Computed values

Crystal & Space group & Case & Method & γ$_{surf}$ [J/m²] \\
\hline
(100)-oriented CaMg$_{2}$Au surface & Cmcm & outermost layer CaMg$_{2}$Au, subsurface CaMg$_{2}$Au & r2SCAN & 0.87 \\
(10$\bar{1}$)-oriented Zr$_{4}$Co$_{2}$In$_{5}$ surface & P2/m & outermost layer In, subsurface In & r2SCAN & 1.16 \\
(100)-oriented CeCoGa surface & C2/m & outermost layer Ga, subsurface Ce & r2SCAN & 1.02 \\
BaCuP & P63/mmc & (10-12) surface, ending in CuP over 2 Ba & r2SCAN & 0.64 \\
SrCaAu4 & P6/mmm & (10-12) surface, ending in Au over Au and SrCa & r2SCAN & 0.65 \\
K2GeAs2 & Ibam & (130) surface, ending in K over As and As & r2SCAN+rVV10 & 0.34 \\
CdZnS2 & I-42d & (102) surface, ending in S over Cd2Zn2S2 & r2SCAN & 0.50 \\
DyCoGa5 & P4/mmm & (100) surface, ending in half a plane of Ga over DyCoGa2 & r2SCAN & 1.42 \\
(100)-oriented C15 SrPd$_{2}$ surface & - & outermost layer half a plane of Pd, subsurface Sr & r2SCAN & 1.10 \\
(100)-oriented FeHfSbO$_{6}$ surface & P4$_{2}$nm & outermost layer 3 O, subsurface FeHfSb & r2SCAN+U & 1.37 \\
(10$\bar{1}$1)-oriented Laves phase U$_{2}$Fe$_{3}$Ge surface & - & outermost layer half a plane of Ge, subsurface UFe & r2SCAN & 1.75 \\
EuMgPb & Pnma & (100) surface, ending in Eu over Mg & r2SCAN & 0.74 \\
YSc5N6 & C2/m & (111) surface, ending in Sc2N2 over YScN2 & r2SCAN & 2.01 \\
(001)-oriented Sc$_{3}$CuS surface & Cmcm & outermost layer half a plane of ScCu, subsurface Sc & r2SCAN & 1.46 \\
(100)-oriented BaZn$_{2}$Sn$_{2}$ surface & P4/nmm & outermost layer BaZn$_{2}$Sn$_{2}$, subsurface BaZn$_{2}$Sn$_{2}$ & r2SCAN & 0.65 \\
(110)-oriented Ni$_{8}$N surface & Fm$\bar{3}$m & outermost layer half a plane of Ni, subsurface Ni$_{4}$N & r2SCAN & 2.09 \\